DFT results

Compound	System	Functional	Shortest S-Al distance from the solute [Å]	Voronoi volume of the S solute [Å³]
CuAl2 (θ phase) (211) twin boundary with S on Cu sites	preferred segregation site, areal solute density 1/0.74 nm⁻²	r²SCAN	2.32	15.8